Calculated properties

HSE06 hybrid DFT gives tetragonal lithium metaborate (LiBO2) [I-42d] a lattice contribution to the thermal conductivity at 300 K, maximum over all directions (Boltzmann transport, HSE06) of 38.27 W/(m·K).

HSE06 hybrid DFT predicts that Ho2MgGeO6 [P21/c] has a lattice contribution to the thermal conductivity at 300 K, maximum over all directions (Boltzmann transport, HSE06) of 6.98 W/(m·K).